First-principles data

| compound | symmetry | system | theory | remark | result |
|---|---|---|---|---|---|
| 1.56 at.% S-substituted Si (Fd-3m, impurity density 7.7×10²⁰ cm⁻³) | - | neutral dopants in a periodic supercell, lattice constants fixed at the undoped r2SCAN values, -43m site symmetry | DFT (r2SCAN) | not checked against measurements | mean NN distance dNN of S 2.455 Å; S off-centering distance 0.00 Å; ⟨dNN⟩ of the replaced atom in the pure host 2.357 Å |
| Cl-terminated α-cristobalite SiO₂(101) (4.9 Cl nm⁻²) | - | etch step (*O)3SiCl + HCl(g) + H2O(g) → (*O)2SiCl2 + *OH + H2O(g) (HCl breaking the Si-O back bond, with H2O as the proton's relay), A_cell = 1.63 nm² | rev-vdW-DF2//r²SCAN+rVV10 | r2SCAN+rVV10 missed its lab check on barriers; a better way to the gas may need less | overall Ea (max. rise from any state to a later one, incl. desorption) 1.86 eV |
| the reaction N2O* → N2* + O* on Ru(0001) precovered with 0.6 cymene per nm² | - | 1.59 nm² cell, cymene: p-cymene | rev-vdW-DF2 | not checked against measurements | reaction energy with each species adsorbed separately -2.83 eV |
| Si solute at the fcc Al Σ5 (001) twist boundary | - | substituted for Al, areal solute concentration 2.51 atoms/nm² | PBEsol + Landauer transport | the same calculation in r2SCAN missed its lab check on pure metals' clean boundaries; the solute changed the boundary's structure; may not be converged | ΔRA relative to the clean boundary 0.012 fΩ m²; resistance-area product 0.234 fΩ m²; average reflection probability R 26.5 %; conductance per area from the Landauer formula 1.133 ×10¹⁵ S/m² |
| AsH3 adsorbed on bare Ta(110) | - | coverage 0.81 per nm², reacted: split into As (on Ta) and 3 × H (on Ta), 3 As-H bonds opened | r²SCAN+rVV10 | - | summed Bader charge over the original adsorbate atoms -2.81 e; change in work function on adsorption (ΔΦ) 0.00 eV |
| HCOOH* → CHOH* + O* on Ir(111) with 2.5 Me-amd per nm² | - | 1.61 nm² cell, Me-amd: N,N'-dimethylacetamidinate | rev-vdW-DF2 | this method missed its lab check on clean surfaces' barriers | activation energy from the adsorbed reactant 0.97 eV; reverse activation barrier from the separately adsorbed products 0.56 eV |
| F⁻-induced Ta–O bond scission in the Ta₂O₅ model cluster TaO(OH)₂-OTaO(OH)₂ in water | - | 6 additional explicit waters, etchant concentration 1 mol/L, via initial coordination of the entering group to the metal | LC-ωPBE-D3(BJ)/SMD//B3LYP-D4 | this method missed its lab check; the metal has fewer neighbors than in many solids, so may react far more easily than its film; the metal may hold too few waters; ωB97M-V's barriers on metals are below measured ones; forms with a further bridge, which can be much lower, were left out | Gibbs free energy barrier at 25 °C (largest rise from the reactants or any preceding minimum) 56.0 kJ/mol; log10 of the pseudo-first-order Eyring rate constant per bond in s⁻¹ at 25 °C and 1 mol/L etchant 3.0 |
| ordered Ga₀.₁₂₅Al₀.₈₇₅N | #8 | Li_{Ga} center, atomically ordered alloy | DD-RSH-CAM | - | E_ZPL (electron capture, initial charge -1) 3.52 eV; Franck–Condon shift for electron capture at charge -1 0.90 eV; mean energy of the phonons coupled to electron capture by a center of charge -1 75 meV; lower bound to the Huang-Rhys S factor for electron capture at a centre in charge state -1 11.9; classical energy barrier to non-radiative electron capture by the defect in charge state -1 1.93 eV; luminescence peak if a centre of charge -1 captures an electron radiatively 2.63 eV |
| amorphous Ga-Zn oxide (Ga:Zn = 1:1) | - | Zn atom (bonded to 4 O; 3.24 Å from the defect) at an O vacancy holding one H (charge -1; as H on metal; the missing O was bonded to 2 Ga and 2 Zn; nearest metals Ga at 1.7 Å, Zn at 2.1 Å, Ga at 2.3 Å, Zn at 2.4 Å and Zn at 2.8 Å) | DFT (r2SCAN) | not checked against measurements; a learned potential made the glass; it may ionize in a larger cell; metals trap two of the electrons; without the cell's charged background, about 0.2 eV higher per unit of positive charge; with the core hole its sign may differ | Zn 1s binding energy shift without final-state effects, relative to the Zn average in the defect-free film -0.43 eV; ΔEB(Zn 1s, initial state) with respect to the same site in the defect-free cell -0.29 eV |
| InSb:Bi (F-43m, N_Bi = 4.5×10²⁰ cm⁻³, 3.12% of Sb sites) | - | neutral dopants in a periodic supercell, lattice constants fixed at the undoped r2SCAN+rVV10 values, without SOC | TASK on r²SCAN geometries | not checked against measurements | doped-to-undoped conduction band velocity ratio at the filling level for one electron per dopant, corrected for supercell band folding 1.01; unfolded conduction-band spectral weight at the Fermi level expected for one electron per dopant 99 %; fraction of conduction-band weight on bismuth at the level one electron per dopant would fill to 1.7 %; conduction-band character from the original atom on the dopant site before substitution, at the one-electron-per-dopant Fermi level 1.6 % |
| Si | - | In_{Si}–C_{Si}, charge 0, spin 1/2, about Cs symmetry, nucleus: C with 3 Si at 1.94 to 1.95 Å and 1 In at 2.31 Å, part of the defect, 4.17 Å from the atom with the most spin | PBEsol on HSE06 geometries | the cell is far too small for this state | A_iso(¹³C) -0.01 MHz; b(¹³C) (where A∥ = a + 2b) 1.03 MHz; integrated spin magnetization in the atom's Voronoi volume 0.008 electrons |
| a-GaZnO (Ga:Zn = 1:2) | - | O atom (bonded to 1 Ga and 3 Zn; 3.46 Å from the defect) at interstitial H (charge -1; as a hydroxyl; nearest metals Ga at 2.4 Å, Zn at 2.4 Å, Zn at 2.5 Å, Zn at 2.6 Å and Zn at 2.7 Å) | LAK on r²SCAN geometries | such values missed their lab check; a learned potential made the glass; metals trap two of the electrons, and in HSE06 such forms are almost never as stable as charge +1 | electric quadrupole coupling constant C_Q of the O-17 nucleus 1.75 MHz |
| AlN | - | v_{N}–Sc_{Al}, charge +2, spin 1/2, about Cs symmetry, nucleus: Sc with 3 N at 2.01 to 2.06 Å, part of the defect and with the most spin | DD-PBE0 on HSE06 geometries | transition-metal guests' couplings missed their lab check | ⁴⁵Sc isotropic hfc constant 191 MHz; anisotropic hyperfine constant b of ⁴⁵Sc (A∥ = a + 2b) 25.0 MHz |
| a-InGaO (In:Ga = 1:2) | - | O atom (bonded to 4 Ga at 1.95 to 2.12 Å), quenched structure 5, no defects | LAK on r²SCAN geometries | such values missed their lab check; a learned potential made the glass; the sign means little, as η is near 1 | electric quadrupole coupling constant C_Q of the O-17 nucleus -2.71 MHz |
| loss of Cl from Al(N(CH₃)₂)Cl* forming Al(N(CH₃)₂)* and Cl* over NiAl(100) (Al-terminated) | - | - | rev-vdW-DF2 | - | Al–Cl distance in the transition state, breaking bond 3.09 Å; TS imaginary mode frequency with a frozen slab (absolute value) 53 cm-1; ZPE correction to Ea,fwd -0.01 eV |
| amorphous multicomponent oxide with In, Ga and Zn cations in a mole ratio of 1:2:1 | - | Ga atom (bonded to 4 O and 1 H; to 4 O without the defect; 2.06 Å from the defect) at an O vacancy with two H 2.2 and 4.7 Å away (charge +2; as one H on metal and a hydroxyl; the missing O was bonded to 2 In, 1 Ga and 1 Zn; the metals nearest to the vacant site are Zn at 2.0 Å, Ga at 2.1 Å, In at 2.5 Å, In at 2.9 Å and Ga at 3.2 Å) | LAK on r²SCAN geometries | such values missed their lab check; a learned potential made the glass | ⁷¹Ga quadrupole coupling C_Q (eQV_zz/h) -14.2 MHz |